Simulation summary

[GW (G0W0 from r2SCAN)] Sr2PbO4-type Cd2O4Sn, Pt dopant on a Cd site, 1 of 8 replaced: calculated widest gap near the Fermi level = 1.335 eV, calculated gap between filled and empty levels = 1.335 eV
[PBEsol+SOC] Cl3Rb (space group P-1), Se dopant on a Cl site (site 2 of 3), 1 of 18 replaced: net spin moment of the cell = 0.946 μB, largest spin moment on one atom = 0.404 μB, largest orbital moment on one atom, in size = 0.056 μB